Simulation summary

formula, symmetry, case, functional, "closest chromium–nitrogen distance, charge state +1 [Å]", "Δr(Cr) from the lattice site, q = +1 [Å]", "closest chromium–nitrogen distance, charge state 0 [Å]", "Δr(Cr) from the lattice site, q = 0 [Å]", "closest chromium–nitrogen distance, charge state -1 [Å]", "Δr(Cr) from the lattice site, q = -1 [Å]"
Al7BN8, "Cm, #8", "B-site Cr, chemically ordered alloy", DD-RSH-CAM, 1.87, 0.11, 1.97, 0.17, 2.06, 0.15